Simulation summary

## ThRh2Ge2 (space group I4/mmm), (001) surface
DFT (r2SCAN) results
remark: on the Th side of (001), next to Th
r2SCAN CH4(g) dissociative chemisorption barrier: 0.97 eV
E_a(CH4* dissociation, r2SCAN): 1.12 eV
energy of the CH4 dissociation transition state with the r2SCAN functional: 0.97 eV
energy of dissociatively adsorbed CH4 with adjacent fragments, using the r²SCAN functional: -0.34 eV